Calculated properties

[r2SCAN + transition-state theory with a kT/h prefactor] vacant O site near the interface of SiO2 on 4H-SiC (0001) and (000-1), 3.1 Å into the amorphous SiO2 from interface 1, the Si face, (0001), of 4H-SiC against SiO2, total charge 0, reaction: Si-Si + a free H atom → Si• + H-Si, or a bridge of H (remark: one path at one site in one model; not checked against measurements): log10 of the zero-point-corrected reverse rate per second (at 125 °C) = -10.7, log10 of the zero-point-corrected reverse rate per second (at 400 °C) = -0.8